Simulation summary

Calculations on NaAg3HfS4 (P-43m) (+1.12% shear strain between [001] and [110]) with optB88-vdW yield a computed band gap E_g of 1.24 eV. With AM05, we obtain for ScZrN (P-6m2) a density of electronic states g(E) within roughly 0.2 eV on either side of the Fermi level of 0.368 states/eV per atom. Calculations on SrTe (P63/mmc) (at 1.5 GPa) with r²SCAN+D3(BJ) yield a V/N of 36.0 Å^3/atom. Calculations on HgPbO3 (R3c) with AM05 yield a V/N of 14.2 Å^3/atom. With LDA, we obtain for Zr2Sn (I4/mcm) a bulk modulus of 117 GPa. With r2SCAN, we obtain for Si5C (I-4m2) (+2.25% biaxial strain in the (001) plane) an a of 3.659 Å, a unit-cell parameter c of 15.18 Å, a crystallographic density D_x of 2.490 g/cm³, a mean distance to the closest neighbouring atom of 2.191 Å, a shortest Si–neighbor distance in the first coordination shell of 2.080 Å and a longest Si bond length in the first coordination shell of 2.309 Å. With r²SCANh, we obtain for K2Li2ZrSe4 (C2/m) a computed lowest direct bandgap of 1.775 eV. Calculations on AuInSe4 (C2/m) with MS-B86bl yield a formation energy of -0.10 eV per atom. Calculations on ZrCu2Ga (Fm-3m) with HSE06 yield a single-crystal elastic constant C44 of 65.62 GPa, a ν (Hill average) of 0.345, a polycrystalline longitudinal sound velocity of 4.941 km s⁻¹, a transverse sound velocity v_t of the polycrystalline aggregate of 2.406 km s⁻¹ and a Debye characteristic temperature from elastic data of 326.6 K. Calculations on Sc3S (Cmcm) with rMS-RPBEl (remark: doubtful: it includes the strain energy of another functional's geometry) yield a formation energy of -0.85 eV per atom. Calculations on Cu2CaGeTe4 (I-42m) (-0.8% biaxial strain in the (100) plane) with HSE06 yield a V/N of 30.5 Å^3/atom. Calculations on MgY2F8 (C2/m) with B3LYP yield a frequency of the lowest Γ-point optical mode (negative values denote imaginary frequencies) of 111.0 1/cm. Calculations on Te2O2I7Br (P1) with r²SCAN+rVV10 (remark: without LO-TO splitting) yield a highest-frequency Γ mode without LO–TO splitting of 833 1/cm. With HSE06, we obtain for InGa4P5 (I-4m2) a computed lowest direct bandgap of 2.168 eV. With PET-OMAD-S (machine-learned potential), we obtain for WB2 (R-3m) a single-crystal elastic constant C44 of 237.8 GPa, a ν (Hill average) of 0.214, a polycrystalline longitudinal sound velocity of 6.933 km s⁻¹, a transverse sound velocity v_t of the polycrystalline aggregate of 4.182 km s⁻¹ and a Debye characteristic temperature from elastic data of 652.0 K. With WC, we obtain for Cd2SeS (Cmmm) a computed band gap E_g of 0.82 eV. With PBEsol, we obtain for MgPb2SnSe3S (Pm) an isotropic shear modulus μ (Hill approximation) of 27.15 GPa, an isotropic Young's modulus in the Voigt–Reuss–Hill (VRH) scheme of 69.23 GPa, a frequency of the highest optical mode at Γ in the computed cell of 202.7 1/cm, a mixing energy relative to MgPb2SnS4 and MgPb2SnSe4 in the P2/m structure of 5.73 meV per atom, a ν (Hill average) of 0.275 and a polycrystalline longitudinal sound velocity of 3.594 km s⁻¹. Calculations on Ru2Ga2Ge (P-3m1) with r²SCAN+D3(BJ)-ATM yield a density of electronic states g(E) within roughly 0.2 eV on either side of the Fermi level of 0.467 states/eV per atom. Calculations on ZrSi2C3 (Imm2) with PBEsol yield a Debye characteristic temperature from elastic data of 542.7 K. Calculations on Pb3CdSnTe5 (R3m) with r2SCAN (remark: without LO-TO splitting) yield a highest-frequency Γ mode without LO–TO splitting of 129 1/cm. Calculations on CaZnOS (P63mc) (-0.75% uniaxial strain along [11-20]) with MACE-MPA-0 (machine-learned potential) yield a strain energy of 0.297 meV per atom and a uniaxial normal stress (compression negative) of -0.728 GPa. Calculations on B2NP (P3m1) with PBEsol yield a V/N of 8.7 Å^3/atom. With r2SCAN, we obtain for hcp Ca (P63/mmc) (remark: without LO-TO splitting) a highest-frequency Γ mode without LO–TO splitting of 155 1/cm. Calculations on Ru3Co2Al5 (P2/m) with PBEsol (remark: without LO-TO splitting) yield a highest-frequency Γ mode without LO–TO splitting of 396 1/cm.